DFT results

[GGA-PBEsol] BCuGaNaO4 [I-4]: stiffness matrix element C33 = 124.4 GPa, stiffness matrix element C44 = 79.70 GPa, VRH Poisson's ratio = 0.343, polycrystalline longitudinal sound velocity = 6.382 km/s, S-wave velocity of the polycrystalline material = 3.119 km/s, elastic Debye temperature θD = 484.2 K
[GGA-PBEsol] AsBaO6Sb [P312]: stiffness matrix element C33 = 126.2 GPa, stiffness matrix element C44 = 37.05 GPa, VRH Poisson's ratio = 0.303, polycrystalline longitudinal sound velocity = 5.515 km/s, S-wave velocity of the polycrystalline material = 2.931 km/s, elastic Debye temperature θD = 398.7 K
[HSE06 hybrid DFT] CGe3Pb3Sn [P3m1]: stiffness matrix element C33 = 122.5 GPa, stiffness matrix element C44 = 25.65 GPa, VRH Poisson's ratio = 0.270, polycrystalline longitudinal sound velocity = 3.506 km/s, S-wave velocity of the polycrystalline material = 1.968 km/s, elastic Debye temperature θD = 216.4 K
[GGA-PBEsol] Nb2Ru [P-3m1]: stiffness matrix element C33 = 342.8 GPa, stiffness matrix element C44 = 119.1 GPa, VRH Poisson's ratio = 0.319, polycrystalline longitudinal sound velocity = 6.070 km/s, S-wave velocity of the polycrystalline material = 3.132 km/s, elastic Debye temperature θD = 414.3 K
[GGA-PBEsol] HfO6Sc2Sr [P-3m1]: stiffness matrix element C33 = 261.6 GPa, stiffness matrix element C44 = 46.62 GPa, VRH Poisson's ratio = 0.350, polycrystalline longitudinal sound velocity = 6.266 km/s, S-wave velocity of the polycrystalline material = 3.006 km/s, elastic Debye temperature θD = 424.0 K
[HISS] Al3CoPt2Ti3 [P-62m]: stiffness matrix element C33 = 263.6 GPa, stiffness matrix element C44 = 111.5 GPa, VRH Poisson's ratio = 0.278, polycrystalline longitudinal sound velocity = 6.118 km/s, S-wave velocity of the polycrystalline material = 3.396 km/s, elastic Debye temperature θD = 458.8 K
[GGA-PBEsol] BiCsF6Hg [P312]: stiffness matrix element C33 = 17.63 GPa, stiffness matrix element C44 = 8.05 GPa, VRH Poisson's ratio = 0.359, polycrystalline longitudinal sound velocity = 2.366 km/s, S-wave velocity of the polycrystalline material = 1.109 km/s, elastic Debye temperature θD = 130.7 K
[GGA-PBEsol] AlGaLi2Se4 [I-42m]: stiffness matrix element C33 = 55.81 GPa, stiffness matrix element C44 = 16.18 GPa, VRH Poisson's ratio = 0.322, polycrystalline longitudinal sound velocity = 4.056 km/s, S-wave velocity of the polycrystalline material = 2.078 km/s, elastic Debye temperature θD = 245.0 K